| formula | system | functional | remark | result |
|---|---|---|---|---|
| N_O in amorphous In-Ga-Zn-O (In:Ga:Zn = 2:1:1) | O site with Ga–O = 1.87 Å and In–O = 2.05, 2.14 Å before defect formation | r2SCAN meta-GGA | a learned potential made the glass; not checked against measurements, and a related check on crystals missed; one site in one model | ΔE$_{rxn}$ of O vacancy filling (½N$_{2}$ reference, charge 0 → -1, E$_{F}$ = E$_{C}$, negative when favored) 0.67 eV; ΔE$_{rxn}$ of O vacancy filling (½N$_{2}$ reference, charge +2 → -1, E$_{F}$ = E$_{C}$, negative when favored) 0.15 eV |
| aqueous acid–base equilibrium [In(OH)$_{3}$(H$_{2}$O)$_{3}$] ⇌ [In(OH)$_{4}$(H$_{2}$O)]⁻ + H⁺ + H$_{2}$O | - | ωB97M-V/SMD//B3LYP-D4 with 12 explicit outer waters | this method missed its lab check; the method's mean absolute error on like measurements is 1.6 log units | −log₁₀ K$_{a}$ (T = 25 °C) 11.9; Δ$_{r}$G⦵(25 °C) 68.0 kJ mol⁻¹ |
| reaction 3 Ir(acac)(CO)2(g) + 10 SiH3Cl(g) → Ir3Si5(s) + 3 CH3C(O)CHCCH2(g) + 5 SiCl2(g) + 3/2 CO2(g) + 9/2 CO(g) + 15 H2(g) + 3/2 H2O(g) | acac: acetylacetonate | RPBE//rev-vdW-DF2 | this method missed its lab check, putting depositions too far uphill | electronic energy change of the reaction, ΔE 9.00 eV; Gibbs reaction energy at 200 °C, all gases at 1 bar each -3.33 eV; Gibbs reaction energy at 300 °C, all gases at 1 bar each -5.61 eV; Gibbs reaction energy at 400 °C, all gases at 1 bar each -7.91 eV |
| 4H-silicon carbide | cadmium dopant on a silicon site (CdSi), most stable configuration of each charge state | DD-r²SCAN | not checked against measurements | V$_{rel}$ (q = -1, E$_{F}$ = VBM) 10.9 Å^3; relaxation volume (charge state -1, electron reservoir at the CBM) 10.4 Å^3; linear strain dependence of the formation energy under in-plane biaxial tension on (001), defect charge -1, Fermi level pinned at the valence band edge -229 meV/%; dE_f/dε for uniaxial stress ∥ [100] (ε > 0 in tension, q = -1, E$_{F}$ = E$_{VBM}$, min. over orientations) -129 meV/%; formation energy change per unit tensile strain under [100] uniaxial stress, highest value over orientations, q = -1, E$_{F}$ at the valence band maximum -73 meV/% |